Computed values

Cl diffusion along the Σ13 (510)[001] symmetric tilt grain boundary in bcc Mo was studied in RPBE (remark: the same calculation in r2SCAN missed its lab check), where its ΔE_seg (reference: most stable solute site in bulk Mo, negative = segregation favored) equals -2.27 eV.